Q: What does DFT-PBEsol give for CsLi3S2 [P-4m2] (remark: without LO-TO splitting)?
A: The highest zone-center phonon is 356 cm⁻¹.

Q: What does MACE-MPA-0 (machine-learned potential) give for FeCo2Pd [P4/mmm] (remark: without LO-TO splitting)?
A: The highest zone-center phonon is 213 cm⁻¹.

Q: What does SevenNet-0 (machine-learned potential) give for HfNi2Sb [Fm-3m] (remark: without LO-TO splitting)?
A: The highest zone-center phonon is 147 cm⁻¹.

Task: estimate the PET-OMat-S (machine-learned potential) result for La4SnSe3 [I4/mmm] (remark: without LO-TO splitting).
Answer: highest zone-center phonon 169 cm⁻¹